| Formula | Symmetry | Method | Formation energy [eV per atom] |
|---|---|---|---|
| tetragonal LuCo2B2C | I4/mmm | r2SCAN meta-GGA | -0.42 |
| tetragonal BaGa2Cl4 | P4/mmm | r²SCAN+D3 | -1.58 |
| hexagonal Zr5Sb3 | P63/mcm | r2SCAN meta-GGA | -0.77 |
| tetragonal La2BeN2 | I4/mmm | r2SCAN meta-GGA | -1.21 |
| orthorhombic NaPH2S4 | Fdd2 | r²SCAN+rVV10 | -0.47 |
| rhombohedral Nb2In7C | R-3m | GGA-PBEsol | -0.16 |
| trigonal NaTi2N3 | P-3m1 | GGA-PBEsol | -1.39 |
| orthorhombic ThBN | Cmcm | r²SCAN+rVV10 | -1.40 |